DFT results

ordered Hf<sub>0.5</sub>Ti<sub>0.5</sub>O<sub>2</sub> in P2<sub>1</sub> by HSE06 -> calculated largest energy gap near the Fermi level 4.367 eV, calculated HOMO-LUMO gap 4.367 eV; vs experiment: Hf0.5Ti0.5O2 (orthorhombic, Pbcn): optical gap = 3.42 eV (nanostructure, nanocrystalline sputtered film, allowed indirect transition, optical transmission)
ordered GeS<sub>0.5</sub>Se<sub>0.5</sub> in Pmc2<sub>1</sub> by rVV10 -> orientationally averaged effective hole mass (harmonic average) 0.552 m_0
BiSbTe<sub>3</sub> in R3m, neutral antimony-on-tellurium antisite defect (next to 3 Bi), cell size N<sub>atoms</sub> = 35 by PBE+D3(BJ) -> average nearest-neighbor outward relaxation at the defect site -0.125 Å, largest displacement magnitude among host-lattice atoms 0.139 Å
Al<sub>2</sub>In<sub>4</sub>PAs<sub>5</sub> in Cm by SCAN (remark: doubtful: it includes the strain energy of another functional's geometry) -> ΔH<sub>f</sub> -0.4 eV per atom
Mo<sub>2</sub>WS<sub>3</sub>Se<sub>3</sub> in Cm by PBE+D3(BJ) -> cell volume per atom 19 Å^3/atom
WIrO4 in Cmmm, (100) surface, 9.9 Å film by BLYP -> density of states N(E) averaged over approximately E<sub>F</sub> ± 0.2 eV 0.606 states/eV per atom
3R-silver nickelate in R-3m, neutral oxygen vacancy defect, cell size N<sub>atoms</sub> = 28 by PBE -> average nearest-neighbor outward relaxation at the defect site -0.109 Å, largest displacement magnitude among host-lattice atoms 0.251 Å
TiGeSi in C2/c, (001) surface, d<sub>slab</sub> = 6.5 Å by PBEsol -> E<sub>surf</sub> 1.9 J/m²